Simulation summary

| Formula | Case | Method | Remark | Result |
|---|---|---|---|---|
| transition state of N penetration into the stepped Rh(211) surface | most weakly bound N adatom at a coverage of 9.9 atoms/nm² (7 per cell), the rest remaining adsorbed, between its most stable surface site and its most stable subsurface site within 2.15 Å of the surface | rev-vdW-DF2 | a whole plane shifted sideways, so it may depend on the slab's size | lower transverse-mode frequency of nitrogen in the rigid-lattice approximation 490 cm⁻¹; larger of the two nitrogen normal-mode frequencies transverse to the reaction path with the host immobilized 637 cm⁻¹ |
| atomic N on the Al-terminated NiAl(100) surface | the most weakly bound atom of an adsorbed layer of 4.5 N atoms/nm² (3 per cell), with the others left on the surface, most stable site | rev-vdW-DF2 | - | lowest of the three vibrational frequencies of N (host atoms fixed) 356 cm⁻¹; middle of the three vibrational frequencies of N (host atoms fixed) 398 cm⁻¹; N vib. freq. (fixed host, max. of 3 modes) 479 cm⁻¹ |
| excess nitrogen atom in a-Ru80P20 | in one cell, at the highest saddle of the easiest endless path, with nearby atoms Ru 1.87, Ru 1.89, Ru 1.95, Ru 2.00 Å away | DFT (r2SCAN) | a learned potential made the glass; no mode is imaginary here, as the unstable one also moves the host | lowest of the three N vibrational frequencies with host atoms fixed 269 cm⁻¹; N vibrational frequency (host atoms fixed, middle of three modes) 557 cm⁻¹; ω_max of the three N vibrational modes in the frozen-host approximation 840 cm⁻¹ |